Computed values

Within SG4, NaLi2Bi (R3m) is found to have a softest optical mode frequency at q = 0 (negative if unstable) of 105.0 1/cm. Within r2SCAN+D3(BJ), BSeCl (Amm2) (+2% uniaxial strain along [010]) is found to have a softest optical mode frequency at q = 0 (negative if unstable) of 59.60 1/cm. Within GGA-PBEsol, Cd7Sn3 (C2/m) is found to have a softest optical mode frequency at q = 0 (negative if unstable) of 31.98 1/cm. Within rev-vdW-DF2, BaScAgS2Se (Cmcm) is found to have a softest optical mode frequency at q = 0 (negative if unstable) of 42.89 1/cm. BaAg2TiF8 (P2/m) was studied in r²SCAN, where its softest optical mode frequency at q = 0 (negative if unstable) equals 42.18 1/cm, its mean electronic dielectric constant ε_∞ equals 2.753 and its directionally averaged long-wavelength refractive index equals 1.659. Mg2PAt (I-42d) was studied in PET-MAD-S 1.6+D3(BJ) (machine-learned potential), where its softest optical mode frequency at q = 0 (negative if unstable) equals 45.60 1/cm. CaLiLuIn (F-43m) was studied in SevenNet-l3i5 (machine-learned potential), where its softest optical mode frequency at q = 0 (negative if unstable) equals 73.52 1/cm. Within r²SCAN, Ca2SiTe4 (I-42m) is found to have a softest optical mode frequency at q = 0 (negative if unstable) of 20.27 1/cm, a mean electronic dielectric constant ε_∞ of 4.659 and a directionally averaged long-wavelength refractive index of 2.158.